First-principles data

rMS-RPBEl run on Ti3Fe2Zn in P4/mmm, at 5 GPa finished: DOS near E_F (about ±0.2 eV) = 0.346 states/eV per atom
rMS-RPBEl run on AuBe5-type Ni5Zr in F-43m, cubic (remark: doubtful: the cells may be in different spin or electronic states, so their differences needn't come from the stated change) finished: DOS near E_F (about ±0.2 eV) = 0.771 states/eV per atom
HSE06 run on MgNbCuNi in F-43m finished: DOS near E_F (about ±0.2 eV) = 0.288 states/eV per atom, average Fermi velocity = 3.751 10⁵ m/s
HSEsol run on Nb5Sb2Ti in P-4m2, tetragonal finished: DOS near E_F (about ±0.2 eV) = 0.719 states/eV per atom
r²SCAN run on Ag5Zr in Cmmm, orthorhombic, in the ZrPd5 lattice finished: DOS near E_F (about ±0.2 eV) = 0.608 states/eV per atom
BEEF-vdW run on TiRh3 in Pm-3m, +3% uniaxial strain along [111] finished: DOS near E_F (about ±0.2 eV) = 1.002 states/eV per atom, average Fermi velocity = 3.797 10⁵ m/s, strain energy = 14.35 meV/atom, longitudinal stress in uniaxial tension (+) or compression (−) = 10.77 GPa
r²SCAN+rVV10 run on WC-type NNb finished: DOS near E_F (about ±0.2 eV) = 0.090 states/eV per atom
r²SCAN run on TiMoCu in P4/nmm, +1.5% biaxial strain in the (100) plane, other dimensions held finished: DOS near E_F (about ±0.2 eV) = 0.501 states/eV per atom, isotropically averaged Drude plasma energy = 4.439 eV, product of resistivity and electron mean free path, averaged over directions = 12.10 10⁻¹⁶ Ω m², strain energy = 8.449 meV/atom, mean in-plane normal stress in the tension-positive convention = 5.876 GPa
PBEsol+SOC run on CoPdSi in F-43m, cubic, in the IrPdSi lattice finished: DOS near E_F (about ±0.2 eV) = 0.752 states/eV per atom, maximum local spin moment = 0.126 μ_B, magnitude of the largest atomic orbital magnetic moment = 0.009 μ_B
PBEsol run on RhTa3 in Pm-3n, cubic finished: DOS near E_F (about ±0.2 eV) = 0.507 states/eV per atom
TPSS run on CNTaTi in P-6m2, hexagonal finished: DOS near E_F (about ±0.2 eV) = 0.636 states/eV per atom, spin polarization near the Fermi level = -0.06 %, maximum local spin moment = 0.479 μ_B
LDA run on HfNbCSb in P63mc finished: DOS near E_F (about ±0.2 eV) = 0.311 states/eV per atom
r²SCAN+SOC run on AuCo2Cu in P4/mmm, tetragonal finished: DOS near E_F (about ±0.2 eV) = 0.519 states/eV per atom, maximum local spin moment = 2.001 μ_B, magnitude of the largest atomic orbital magnetic moment = 0.068 μ_B
revTPSS run on CN2OTi4 in P2/m, monoclinic finished: DOS near E_F (about ±0.2 eV) = 0.371 states/eV per atom
HSE06 run on AuLa2Rh in Amm2, orthorhombic finished: DOS near E_F (about ±0.2 eV) = 0.520 states/eV per atom, average Fermi velocity = 5.174 10⁵ m/s
PBEsol run on AlCo2Cr in Fm-3m, cubic finished: DOS near E_F (about ±0.2 eV) = 0.988 states/eV per atom, average Fermi velocity = 1.268 10⁵ m/s, spin polarization near the Fermi level = 99.48 %, maximum local spin moment = 1.461 μ_B
r²SCAN run on Ir3Ru in Cmmm, orthorhombic finished: DOS near E_F (about ±0.2 eV) = 0.850 states/eV per atom, average Fermi velocity = 7.065 10⁵ m/s, isotropically averaged Drude plasma energy = 9.965 eV, product of resistivity and electron mean free path, averaged over directions = 4.018 10⁻¹⁶ Ω m²
PBEsol run on Ca2AuCuP2 in P-6m2, -1% biaxial strain in the (10-10) plane finished: DOS near E_F (about ±0.2 eV) = 0.219 states/eV per atom, strain energy = 1.691 meV/atom, mean in-plane normal stress in the tension-positive convention = -1.458 GPa
PBEsol+SOC run on Nb2VW in Fm-3m, cubic finished: DOS near E_F (about ±0.2 eV) = 1.284 states/eV per atom
r²SCAN run on C2W in R-3m, rhombohedral, in the WB2 lattice finished: DOS near E_F (about ±0.2 eV) = 0.375 states/eV per atom
r²SCAN+SOC run on N5Nb2Ta2Ti in P3m1, trigonal, in the TiNb2Mo2N5 lattice finished: DOS near E_F (about ±0.2 eV) = 0.259 states/eV per atom
TM run on C2Nb4SSn in P-6m2, hexagonal finished: DOS near E_F (about ±0.2 eV) = 0.427 states/eV per atom
MN12-L run on CuSb3Zr2 in P-4m2, tetragonal finished: DOS near E_F (about ±0.2 eV) = 0.492 states/eV per atom
HSE06 run on MgRh5 in R32, rhombohedral, at a pressure of 6 GPa finished: DOS near E_F (about ±0.2 eV) = 0.894 states/eV per atom